Calculated properties

OH-terminated α-cristobalite SiO2(101) with 4.9 OH nm⁻² as single silanols, reaction Zr-O-H* + Sn(NMe2)4 → Zr-O-Sn(NMe2)3* + HNMe2 (next cycle's ligand exchange; following O-H* + ZrCl4 → O-ZrCl3* + HCl and then O-ZrCl3* + H2O → O-ZrCl2(OH)* + HCl and then O-ZrCl2(OH)* + H2O → O-ZrCl(OH)2* + HCl and then O-ZrCl(OH)2* + H2O → O-Zr(OH)3* + HCl; the grafted Zr is bonded to one O and one OH of the surface), in-plane supercell area of 1.63 nm²
functional: r2SCAN+rVV10
zero-point energy correction to the activation barrier from the adsorbed state: -0.07 eV
ZPE(TS) − ZPE(separated reactants): -0.06 eV
ZPE correction to the pre-reaction adsorption energy: 0.01 eV
zero-point energy correction to the reaction energy (separated reactants to separated products): 0.01 eV

otherwise clean AlN(10-10), reaction Al(CH3)2* + H* → AlCH3* + CH4(g) (elimination from an adsorbed fragment; the group's CH3 leaves with the other site's H) at two bonded surface atoms (Al-H and N-Al(CH3)2), 1.23 nm² cell
functional: r2SCAN+rVV10
remark: the saddle covers only a later part of the step; the surface rearranged as it relaxed
zero-point correction to the activation barrier (from the start of the path): -0.08 eV

amorphous Si3N4 with 4.3 NH2 and 4.3 NH per nm², etch step (*N)3Si(OH) + H2O(g) + H2O(g) → (*N)2Si(OH)2 + *NH + H2O(g) (H2O breaking the Si-N back bond, with a second H2O as the proton's relay), at the Si that starts bonded to O at 1.65, N at 1.73, N at 1.78 and N at 1.79 Å, whose 1.78 Å bond breaks, 1.16 nm² cell
functional: r2SCAN+rVV10
remark: one patch of a glass that a learned potential made; one site of one small amorphous model; the surface is metastable, as it has a lower form
ZPE correction to the activation energy from the adsorbed state: -0.12 eV
change in zero-point energy from the separated reactants to the transition state: 0.10 eV
ΔZPE for co-adsorption of both molecules prior to reaction: 0.22 eV

Si(111) with a monolayer of H (one on each outermost Si atom), etch step (*Si)3SiBr + HCl(g) → (*Si)2SiBrCl + *SiH (HCl breaking the Si-Si back bond), simulation cell of 1.15 nm²
functional: r2SCAN+rVV10
remark: other bonds change too
ZPE correction to the activation energy from the adsorbed state: -0.05 eV
change in zero-point energy from the separated reactants to the transition state: -0.02 eV

Ge(100)-(2×1), with one SH and one H on each dimer, and every SH on the same side of the row, etch step (*Ge)2(*GeH)Ge(SH) + HF(g) → (*Ge)2GeF(SH) + *GeH2 (HF breaking the Ge-Ge dimer bond), at a site where one Ge atom starts bonded to S at 2.26, Ge at 2.45, Ge at 2.46, Ge at 2.50 Å, 1.28 nm² cell
functional: r2SCAN+rVV10
zero-point correction to the activation barrier from the adsorbed state: -0.09 eV
zero-point vibrational energy correction to the TS energy, with separated reactants as the zero of energy: -0.02 eV
ZPE correction to the adsorption energy before reaction: 0.07 eV
reaction ZPE change, ΔZPE_rxn (product minus separated reactants): 0.01 eV

fluorinated α-Al2O3(0001) with 10.2×10¹⁴ F/cm², ligand transfer F* + GaCl3 → Cl* + GaFCl2, which hands Cl to a top Al atom (originally bonded to 2 O and 2 F), surface area of 1.37 nm² per cell
functional: r2SCAN+rVV10
remark: the starting site has a lower form
zero-point correction to the activation barrier from the adsorbed state: -0.01 eV
zero-point vibrational energy correction to the TS energy, with separated reactants as the zero of energy: 0.02 eV
ZPE correction to the adsorption energy before reaction: 0.02 eV
zero-point energy correction to the reaction energy, from separated reactants to separated products: -0.01 eV